r²SCAN run on A15 Nb3Pt in Pm-3n finished: bulk elastic modulus = 216 GPa
r²SCAN run on hexagonal bismuth scandium telluride (BiSc3Te2) in P6_3/mmc finished: bulk elastic modulus = 65 GPa
r2SCAN+rVV10 run on triclinic BaGa2GeS6 in P1 finished: bulk elastic modulus = 40 GPa
r2SCAN+rVV10 run on rhombohedral intermetallic Ta2Be3Zn in R-3m finished: bulk elastic modulus = 178 GPa
r²SCAN run on orthorhombic scandium telluride (Sc3Te4) in Cmmm finished: bulk elastic modulus = 50 GPa
r2SCAN+D4 run on monoclinic intermetallic TiMo5 in C2/m finished: bulk elastic modulus = 248 GPa
r2SCAN+rVV10 run on trigonal titanium tin oxide (Ti2SnO6) in P-31m finished: bulk elastic modulus = 227 GPa
r²SCAN run on rhombohedral strontium calcium silicide (Sr3CaSi8) in R32 finished: bulk elastic modulus = 65 GPa
r²SCAN run on triclinic Sr3LaFe2Ta2O12 in P1 finished: bulk elastic modulus = 166 GPa
r2SCAN+rVV10 run on ScGe3Te6 in P-1 finished: bulk elastic modulus = 24 GPa
r²SCAN run on tetragonal yttrium silver antimonide (YAgSb2) in P4/nmm finished: bulk elastic modulus = 70 GPa
r²SCAN run on orthorhombic intermetallic Ti5Os in Cmmm finished: bulk elastic modulus = 145 GPa
r2SCAN+rVV10 run on T2-MgAl2C2 in P-3m1 finished: bulk elastic modulus = 145 GPa
r²SCAN run on cubic intermetallic LaIn3 in Pm-3m, spin polarization neglected finished: bulk elastic modulus = 55 GPa
r²SCAN run on orthorhombic intermetallic Rb3AuPb4 in Pmmn finished: bulk elastic modulus = 14 GPa
PBEsol run on cubic intermetallic Ni3Ga7 in Im-3m finished: bulk elastic modulus = 119 GPa
r2SCAN+rVV10 run on rhombohedral BiAlO3 in R3c finished: bulk elastic modulus = 144 GPa
r²SCAN run on orthorhombic scandium tin sulfide (Sc4SnS2) in Cmcm finished: bulk elastic modulus = 89 GPa
r²SCAN run on orthorhombic praseodymium platinum silicide (Pr2Pt3Si5) in Ibam finished: bulk elastic modulus = 147 GPa
r2SCAN+rVV10 run on trigonal Bi4GeTe7 in P-3m1 finished: bulk elastic modulus = 32 GPa
r²SCAN run on hexagonal tantalum gallium boride (Ta5Ga3B) in P6_3/mcm finished: bulk elastic modulus = 207 GPa
r2SCAN+rVV10 run on rhombohedral Cd2TeS in R3m finished: bulk elastic modulus = 50 GPa
r2SCAN+rVV10 run on tetragonal magnesium tin arsenide (MgSnAs2) in P-4m2 finished: bulk elastic modulus = 56 GPa
r2SCAN+U run on orthorhombic barium chromium oxide (BaCr2O4) in Pmmn finished: bulk elastic modulus = 129 GPa